Simulation summary

With MACE-MPA-0 (machine-learned potential), we obtain for orthorhombic ZnSiN2 [Pna21] (+1% biaxial strain in the (001) plane, other dimensions held) a strain-induced change in total energy of 3.101 meV per atom and a mean in-plane normal stress in the tension-positive convention of 4.564 GPa.
Calculations on KTaO3 [Pm-3m] (+1% uniaxial strain along [111]) with DFT (LDA) yield a strain-induced change in total energy of 0.916 meV per atom and a σ$_{uniaxial}$ (tensile > 0) of 2.602 GPa.
With rev-vdW-DF2, we obtain for InGaSSe [P3m1] (+1.5% biaxial strain parallel to (0001), zero out-of-plane strain) a strain-induced change in total energy of 2.837 meV per atom and a mean in-plane normal stress in the tension-positive convention of 1.341 GPa.
Calculations on Co$_2$HfSi$_2$ [I4/mmm] (under biaxial strain of -2% in the (110) plane) with PET-OMat-S (machine-learned potential) yield a strain-induced change in total energy of 13.21 meV per atom and a mean in-plane normal stress in the tension-positive convention of -8.176 GPa.
With PET-OMat-S+D3(BJ) (machine-learned potential), we obtain for Mg2Cd3S3Te2 [R3m] (+1.6% uniaxial strain along [11-20], other dimensions held) a strain-induced change in total energy of 1.557 meV per atom and a σ$_{uniaxial}$ (tensile > 0) of 1.116 GPa.
Calculations on ZrNiCuSi$_2$ [I$\bar{4}$m2] (uniaxial strain ∥ [100]: -1.2%) with SevenNet-l3i5 (machine-learned potential) yield a strain-induced change in total energy of 0.737 meV per atom and a σ$_{uniaxial}$ (tensile > 0) of -1.367 GPa.
Calculations on HfPtS4 [P-3m1] (-2% biaxial strain in the (0001) plane) with r2SCAN+D3(BJ) yield a strain-induced change in total energy of 10.93 meV per atom and a mean in-plane normal stress in the tension-positive convention of -4.351 GPa.
Calculations on HfO$_2$ [Pca2$_1$] (under biaxial strain of -2% in the (001) plane) with DFT-PBEsol yield a strain-induced change in total energy of 13.60 meV per atom and a mean in-plane normal stress in the tension-positive convention of -10.19 GPa.
Calculations on Hf$_3$Pt$_2$SSe$_9$ [P3m1] (uniaxial strain ∥ [1$\bar{1}$00]: +1%) with r2SCAN+rVV10 yield a strain-induced change in total energy of 0.928 meV per atom and a σ$_{uniaxial}$ (tensile > 0) of 1.274 GPa.
With SevenNet-l3i5 (machine-learned potential), we obtain for YGaAl$_3$N$_5$ [Imm2] (under biaxial strain of +0.5% in the (100) plane) a strain-induced change in total energy of 0.668 meV per atom and a mean in-plane normal stress in the tension-positive convention of 1.746 GPa.
Calculations on ordered Hg$_{0.4}$Zn$_{0.6}$S [R3m] (uniaxial strain ∥ [11$\bar{2}$0]: -1%) with DFT-PBEsol yield a strain-induced change in total energy of 0.436 meV per atom and a σ$_{uniaxial}$ (tensile > 0) of -0.648 GPa.
Calculations on zinc-blende AlP [F$\bar{4}$3m] (under biaxial strain of -0.8% in the (111) plane) with DFT (LDA) yield a strain-induced change in total energy of 1.579 meV per atom and a mean in-plane normal stress in the tension-positive convention of -1.580 GPa.
With r2SCAN+D4, we obtain for In$_2$Al$_2$PAs$_3$ [P$\bar{4}$m2] (+2% biaxial strain parallel to (110), zero out-of-plane strain) a strain-induced change in total energy of 9.337 meV per atom and a mean in-plane normal stress in the tension-positive convention of 2.908 GPa.
With DFT (r2SCAN), we obtain for trirutile ZnTa$_2$O$_6$ (uniaxial strain ∥ [001]: -3%) a strain-induced change in total energy of 9.958 meV per atom and a σ$_{uniaxial}$ (tensile > 0) of -9.371 GPa.
Calculations on BaAs$_3$ [C2/m] (+1.6% biaxial strain parallel to (001), zero out-of-plane strain) with hybrid DFT (HSE06) yield a strain-induced change in total energy of 4.264 meV per atom and a mean in-plane normal stress in the tension-positive convention of 1.491 GPa.
Calculations on Al$_3$B$_2$As$_5$ [Imm2] (under biaxial strain of -1.5% in the (100) plane) with DFT-PBEsol yield a strain-induced change in total energy of 5.858 meV per atom and a mean in-plane normal stress in the tension-positive convention of -3.380 GPa.
Calculations on Zn4InGaO7 [P63/mmc] (+2.4% biaxial strain in the (0001) plane) with MACE-MPA-0 (machine-learned potential) yield a strain-induced change in total energy of 9.676 meV per atom and a mean in-plane normal stress in the tension-positive convention of 5.032 GPa.
With DFT (r2SCAN), we obtain for Cd$_2$Zn$_2$S$_3$Se [Cmm2] (uniaxial strain ∥ [010]: +2.4%) a strain-induced change in total energy of 2.659 meV per atom and a σ$_{uniaxial}$ (tensile > 0) of 1.527 GPa.
With DFT-PBEsol, we obtain for Ag$_2$CdSiSeTe$_3$ [Cm] (under biaxial strain of -2.4% in the (100) plane) a strain-induced change in total energy of 7.609 meV per atom and a mean in-plane normal stress in the tension-positive convention of -1.702 GPa.
Calculations on MoP$_2$ [C2/m] (under biaxial strain of -3% in the (001) plane) with HISS yield a strain-induced change in total energy of 36.78 meV per atom and a mean in-plane normal stress in the tension-positive convention of -14.69 GPa.
With rVV10, we obtain for HRhS$_2$ [Pmn2$_1$] (+2% biaxial strain parallel to (010), zero out-of-plane strain) a strain-induced change in total energy of 7.217 meV per atom and a mean in-plane normal stress in the tension-positive convention of 3.382 GPa.
With CHGNet 0.3.0 (machine-learned potential), we obtain for MoS$_3$ [Imma] (under biaxial strain of +2% in the (001) plane) a strain-induced change in total energy of 6.501 meV per atom and a mean in-plane normal stress in the tension-positive convention of 2.567 GPa.
With DFT-PBEsol, we obtain for rhombohedral Mg5SSeTe3 [R3m, no. 160] (+1.6% uniaxial deformation along [0001]) a strain-induced change in total energy of 1.236 meV per atom and a σ$_{uniaxial}$ (tensile > 0) of 0.851 GPa.
With PET-OMAD-S (machine-learned potential), we obtain for KHS [P2$_1$/m] (under biaxial strain of +1.2% in the (001) plane) a strain-induced change in total energy of 0.716 meV per atom and a mean in-plane normal stress in the tension-positive convention of 0.419 GPa.
Calculations on zinc-blende ZnS [F$\bar{4}$3m] (+2.25% shear deformation between [110] and [001]) with DFT (r2SCAN) yield a strain-induced change in total energy of 1.548 meV per atom and a shear stress σ$_s$ of 1.126 GPa.
With DFT-PBEsol, we obtain for GaAlB$_2$N$_4$ [Pm] (under biaxial strain of -3% in the (010) plane) a strain-induced change in total energy of 32.33 meV per atom and a mean in-plane normal stress in the tension-positive convention of -21.50 GPa.
Calculations on bixbyite In$_2$O$_3$ [Ia$\bar{3}$] (+2.4% biaxial strain parallel to (001), zero out-of-plane strain) with DFT-PBEsol (remark: doubtful: two programs disagree under PBEsol) yield a strain-induced change in total energy of 15.94 meV per atom.
Calculations on Hg$_4$SiGe$_3$Te$_4$ [P3m1] (under biaxial strain of -1.5% in the (0001) plane) with DFT (r2SCAN) (remark: doubtful) yield a strain-induced change in total energy of 1.509 meV per atom.
Calculations on SrSnO$_3$ [Cmcm] (uniaxial strain ∥ [100]: +1.6%) with PBEsol+D3 yield a strain-induced change in total energy of 2.983 meV per atom and a σ$_{uniaxial}$ (tensile > 0) of 4.508 GPa.
Calculations on Ac$_2$Lu$_2$Te$_5$S [Cm] (under biaxial strain of -2.4% in the (010) plane) with DFT (r2SCAN) yield a strain-induced change in total energy of 12.38 meV per atom and a mean in-plane normal stress in the tension-positive convention of -2.567 GPa.
With DFT (r2SCAN), we obtain for NaAuBaTeSe [P2] (uniaxial strain ∥ [010]: -0.8%) a strain-induced change in total energy of 0.138 meV per atom and a σ$_{uniaxial}$ (tensile > 0) of -0.166 GPa.
With DFT (r2SCAN), we obtain for BeHg$_3$S$_2$Se$_2$ [Fmm2] (under biaxial strain of -2% in the (001) plane) a strain-induced change in total energy of 3.760 meV per atom and a mean in-plane normal stress in the tension-positive convention of -1.274 GPa.